DFT results

gas-phase reaction Os(PF3)4 → Os(PF3)3 + PF3 by CCSD(T)//PBE0-D3(BJ) (remark: a ground state's spin is unsure) → bond dissociation enthalpy (BDE) at 298 K 213.6 kJ mol⁻¹
gas-phase reaction Ru(CO)4(PEt3) → Ru(CO)4 + PEt3 by r2SCAN-D4//PBE0-D3(BJ) (remark: this method missed its lab check) → bond dissociation enthalpy (BDE) at 298 K 207.0 kJ mol⁻¹
the gas-phase reaction Mn(MeCp)(CO)3 → Mn(CO)3 + MeCp by r2SCAN-D4//PBE0-D3(BJ) (remark: not checked against measurements; a ground state's spin is unsure) → bond dissociation enthalpy (BDE) at 298 K 467.8 kJ mol⁻¹
the gas-phase reaction Zr(NMe2)4(py) → Zr(NMe2)4 + pyridine, py: pyridine by ωB97M(2)//PBE0-D3(BJ) (remark: not checked against measurements) → bond dissociation enthalpy (BDE) at 298 K 60.5 kJ mol⁻¹
the gas-phase reaction Rh(hfac)(CO)2 → Rh(CO)2 + hfac, hfac: hexafluoroacetylacetonato by PBE0-D3(BJ) (remark: not checked against measurements) → bond dissociation enthalpy (BDE) at 298 K 422.3 kJ mol⁻¹, ΔS(298 K, 1 bar) for the reaction 231 J/(mol K)
the gas-phase reaction GeH3(OSiMe3) → GeH3 + OSiMe3 by CCSD(T)//PBE0-D3(BJ) (remark: not checked against measurements) → bond dissociation enthalpy (BDE) at 298 K 439.0 kJ mol⁻¹
gas-phase reaction Hf(MeCp)Cl3 → Hf(MeCp)Cl2 + Cl by PBE0-D3(BJ) (remark: not checked against measurements) → bond dissociation enthalpy (BDE) at 298 K 484.5 kJ mol⁻¹, ΔS(298 K, 1 bar) for the reaction 143 J/(mol K)
gas-phase reaction HfCp(NH2)3 → HfCp(NH2)2 + NH2 by PBE0-D3(BJ) (remark: not checked against measurements) → bond dissociation enthalpy (BDE) at 298 K 410.2 kJ mol⁻¹, ΔS(298 K, 1 bar) for the reaction 173 J/(mol K)